Compound  Symmetry  System  Theory  Remark  Result
HgIn$_{4}$P$_{4}$S  R3m, #160  antimony atom occupying a sulfur lattice site ($\mathrm{Sb_{S}}$), 1-in-4 replacement  DFT (LDA)  doubtful: the moment doesn't fit the electron count, so bands are partly filled on this k-mesh  total magnetic moment per cell 0.595 μ_B; largest single-site spin moment (m$_{max}$) 0.246 μ_B
AsP  -  germanium atom occupying an arsenic lattice site ($\mathrm{Ge_{As}}$) in a sheet, 12.5% Ge-doped  DFT (LDA)  -  total magnetic moment per cell 1 μ_B; largest single-site spin moment (m$_{max}$) 0.442 μ_B
Zr$_{5}$S$_{2}$Se$_{8}$  C2/m, #12  neutral selenium monovacancy ($\mathrm{V_{Se}}$) (site 4 of 4), simulation box of 30 atoms  optB88-vdW  doubtful: the moment doesn't fit the electron count, so bands are partly filled on this k-mesh  total magnetic moment per cell 0.971 μ_B; largest single-site spin moment (m$_{max}$) 0.243 μ_B
Cd$_{2}$SnGeP$_{4}$  I$\bar{4}$, #82  bismuth atom occupying a tin lattice site ($\mathrm{Bi_{Sn}}$), 1-in-4 replacement  SCAN  doubtful  total magnetic moment per cell 0.111 μ_B; largest single-site spin moment (m$_{max}$) 0.011 μ_B
Mn$_{2}$CoSb  F$\bar{4}$3m, #216  neutral antimony monovacancy ($\mathrm{V_{Sb}}$), simulation box of 32 atoms  optPBE-vdW  doubtful  total magnetic moment per cell 45.85 μ_B
Ga$_{2}$AlN$_{3}$  Pm, #6  neutral gallium monovacancy ($\mathrm{V_{Ga}}$) (site 4 of 4), simulation box of 48 atoms  r²SCAN+D3(BJ)  -  total magnetic moment per cell 3 μ_B; largest single-site spin moment (m$_{max}$) 0.581 μ_B
Rb$_{4}$KF$_{5}$  Immm, #71  neutral fluorine monovacancy ($\mathrm{V_{F}}$) (site 2 of 3), simulation box of 30 atoms  DFT-r2SCAN  -  total magnetic moment per cell 1 μ_B; largest single-site spin moment (m$_{max}$) 0.021 μ_B
monoclinic wolframite ScNbO$_{4}$  -  ruthenium atom occupying a scandium lattice site ($\mathrm{Ru_{Sc}}$), 1-in-4 replacement  DFT (LDA)  -  total magnetic moment per cell 1 μ_B; largest single-site spin moment (m$_{max}$) 0.740 μ_B